Computed values

At the HSE level, CdCa5 (space group #12) (remark: doubtful: it relaxed to a cell whose proportions differ from the given one's by over 8%) shows a lowest zone-center optical phonon frequency (negative if imaginary) of 42.69 cm^-1.

At the HSE level, HfSiO4 (space group #216) shows a lowest zone-center optical phonon frequency (negative if imaginary) of 54.43 cm^-1.

According to SevenNet-0 (machine-learned potential), CoRu3W4 (space group #139) has a lowest zone-center optical phonon frequency (negative if imaginary) of 32.69 cm^-1.

According to PET-OMat-S (machine-learned potential), PtCoFe10 (space group #2) has a lowest zone-center optical phonon frequency (negative if imaginary) of 120.0 cm^-1.

According to GGA-PBEsol, NiAs-type TiTe (space group #194) has a lowest zone-center optical phonon frequency (negative if imaginary) of 130.1 cm^-1.

According to SevenNet-0 (machine-learned potential), Co5Ru2 (space group C2/m) has a lowest zone-center optical phonon frequency (negative if imaginary) of 88.47 cm^-1.

At the PET-OMat-S (machine-learned potential) level, MoB4 (space group #71) shows a lowest zone-center optical phonon frequency (negative if imaginary) of 391.7 cm^-1.

According to GGA-PBEsol, SnMn3Ge2 (space group #191) has a lowest zone-center optical phonon frequency (negative if imaginary) of 96.46 cm^-1.

At the PET-OMat-S (machine-learned potential) level, Mn17La2 (space group #166) shows a lowest zone-center optical phonon frequency (negative if imaginary) of 87.31 cm^-1.

At the PET-MAD-S 1.6 (machine-learned potential) level, ZnMg2Se2Te (space group #36) shows a lowest zone-center optical phonon frequency (negative if imaginary) of 50.99 cm^-1.

According to SevenNet-0 (machine-learned potential), Ru7Cr3 (space group #12) has a lowest zone-center optical phonon frequency (negative if imaginary) of 51.72 cm^-1.

According to PET-OMat-S (machine-learned potential), SnGeSi4N8 (space group #82) has a lowest zone-center optical phonon frequency (negative if imaginary) of 151.1 cm^-1.

At the PET-OMat-S (machine-learned potential) level, PtRbCsCl4Br2 (space group #119) shows a lowest zone-center optical phonon frequency (negative if imaginary) of 28.07 cm^-1.

According to GGA-PBEsol, MnTi7Ta4Hf4 (space group #215) has a lowest zone-center optical phonon frequency (negative if imaginary) of -80.71 cm^-1.

According to MACE-MPA-0 (machine-learned potential), SnY2MgO6 (space group #187) has a lowest zone-center optical phonon frequency (negative if imaginary) of 77.77 cm^-1.

According to rigid-ion Morse (force field), ZnSiO3 (space group #155) has a lowest zone-center optical phonon frequency (negative if imaginary) of 146.1 cm^-1.

According to SevenNet-l3i5 (machine-learned potential), Ge3Si3C4 (space group #160) has a lowest zone-center optical phonon frequency (negative if imaginary) of 42.95 cm^-1.

At the GGA-PBEsol level, Cu9AuSn2 (space group P4/mmm) shows a lowest zone-center optical phonon frequency (negative if imaginary) of 64.13 cm^-1.

At the PET-MAD-S 1.6 (machine-learned potential) level, CsPo (space group P63/mmc) shows a lowest zone-center optical phonon frequency (negative if imaginary) of 34.79 cm^-1.

At the r2SCAN+D3(BJ) level, C4H7I2NS2 (space group Cc) (at 5 GPa) shows a lowest zone-center optical phonon frequency (negative if imaginary) of 49.10 cm^-1.

According to PET-OMat-S (machine-learned potential), Mg7Pd3 (space group #229) has a lowest zone-center optical phonon frequency (negative if imaginary) of -57.41 cm^-1.

At the MACE-MPA-0 (machine-learned potential) level, Cd4SnSe5 (space group I4/mmm) shows a lowest zone-center optical phonon frequency (negative if imaginary) of 30.70 cm^-1.

According to MACE-MPA-0 (machine-learned potential), Ni5Al4Ge (space group P4/mmm) has a lowest zone-center optical phonon frequency (negative if imaginary) of 72.75 cm^-1.

At the GGA-PBEsol level, GaAl2YN4 (space group #65) shows a lowest zone-center optical phonon frequency (negative if imaginary) of 103.5 cm^-1.

According to PET-OMat-S (machine-learned potential), Mn2CaN3 (space group #63) has a lowest zone-center optical phonon frequency (negative if imaginary) of -117.2 cm^-1.

According to rVV10, SnWS4 (space group R3m) has a lowest zone-center optical phonon frequency (negative if imaginary) of 23.32 cm^-1.

At the Stillinger-Weber (force field) level, Zn4HgCd3Te8 (space group #160) shows a lowest zone-center optical phonon frequency (negative if imaginary) of 17.59 cm^-1.

At the HSE level, Lu3C2 (space group #164) shows a lowest zone-center optical phonon frequency (negative if imaginary) of 68.31 cm^-1.

At the r2SCAN+D3(BJ) level, AsAt3 (space group #148) shows a lowest zone-center optical phonon frequency (negative if imaginary) of 32.79 cm^-1.

At the PET-OMat-S (machine-learned potential) level, AlMoNb2 (space group #225) shows a lowest zone-center optical phonon frequency (negative if imaginary) of 127.2 cm^-1.

At the GGA-PBEsol level, MgAg2Sn (space group P4/mmm) shows a lowest zone-center optical phonon frequency (negative if imaginary) of 76.54 cm^-1.

According to GGA-PBEsol, CuCNSe (space group #186) has a lowest zone-center optical phonon frequency (negative if imaginary) of 23.98 cm^-1, a mean electronic dielectric constant ε∞ of 5.003, an onset of the high-absorption region (α ≥ 10/μm) of 3.065 eV, an optical reflectance for 589 nm light of 21.11 %, a 589 nm refractive index of 2.697 and an extinction coefficient k at 589 nm of 0.080.